First-principles data

Compound; Symmetry; Theory; Remark; Surface energy [J/m2]
famatinite-type In0.25Ga0.75N(110) surface; -; r2SCAN; -; 1.84
CaLi3SbO5(21-1) surface; P-1; r2SCAN; -; 0.84
RuSi3B4C3(01-17) surface; P3m1; r2SCAN; -; 2.61
NiAs-type MgS(10-11) surface; P6_3/mmc; r2SCAN; -; 0.83
TmSiO(10-11) surface; P6_3mc; r2SCAN; may be polar; 1.25
FeMn2KO6(0001) surface; P-31m; r²SCAN+U; may be polar; 0.91
CsRuC3N3(11-23) surface; R3m; r²SCAN+rVV10; may be polar; 0.97
Re4PS8Br2(001) surface; P-1; r²SCAN+rVV10; -; 0.17